{"formula": "RbAgC2", "sg": "P4/mmm", "case": "(110) surface, 12.6 Å film", "xc": "hybrid DFT (HSE06)", "ionization energy [eV]": 5.68}
{"formula": "LaAt₃", "case": "sheet", "xc": "DFT (LDA)", "ionization energy [eV]": 5.83}
{"formula": "K2Cd3SnP4", "sg": "Cm", "case": "(010) surface, 4.3 Å film", "xc": "DFT (PBEsol)", "ionization energy [eV]": 3.40}
{"formula": "ullmannite-type IrSbSe", "case": "(001) slab, 6.2 Å thick layer", "xc": "TASK", "ionization energy [eV]": 4.82}
{"formula": "MgSnBi₂", "sg": "I4̄2d", "case": "(110) slab, 14.2 Å thick layer", "xc": "DFT (PBEsol)", "ionization energy [eV]": 4.43}
{"formula": "Ga₃TeSeS", "case": "substitutional Al on the Ga site (Al_Ga) (next to 1 Ga, 1 S and 2 Te) in a sheet, 5.56% Al substitution", "xc": "hybrid DFT (HSE06)", "remark": "doubtful", "ionization energy [eV]": 5.76}
{"formula": "Sr₂ScO₃Cl", "sg": "P4/nmm", "case": "(100) slab, 6.1 Å thick layer", "xc": "vdW-DF2", "ionization energy [eV]": 4.23}
{"formula": "CdAlAsSe", "sg": "R3m", "case": "(112̄0) slab, 6.2 Å thick layer", "xc": "TASK", "ionization energy [eV]": 5.61}
{"formula": "ordered Mg₀.₅Hg₀.₅Se", "sg": "Pna2₁", "case": "(100) slab, 3.7 Å thick layer", "xc": "DFT (PBEsol)", "ionization energy [eV]": 5.67}
{"formula": "RhSbSe4", "sg": "C2/m", "case": "sheet, 2 layers", "xc": "rVV10", "ionization energy [eV]": 5.63}
{"formula": "YF₃ (yttrium fluoride)", "sg": "P3̄c1", "case": "(0001) slab, 3.5 Å thick layer", "xc": "hybrid DFT (HSE06)", "ionization energy [eV]": 10.03}
{"formula": "lutetium cobaltite perovskite", "sg": "Pnma", "case": "(100) slab, 10.8 Å thick layer", "xc": "TM", "ionization energy [eV]": 5.16}
{"formula": "Ga₂SnI₆", "sg": "R3", "case": "sheet, 4 monolayers", "xc": "MS0", "ionization energy [eV]": 5.85}
{"formula": "PbSnS₂", "sg": "C2/m", "case": "(010) slab, 8.2 Å thick layer", "xc": "hybrid DFT (HSE06)", "ionization energy [eV]": 5.04}
{"formula": "ZrSn₄S₂Se₈", "sg": "Cm", "case": "sheet, 2 monolayers", "xc": "optB88-vdW", "ionization energy [eV]": 6.04}
{"formula": "Au2BrI", "sg": "P42cm", "case": "sheet, 1 layer", "xc": "TASK", "remark": "doubtful", "ionization energy [eV]": 4.91}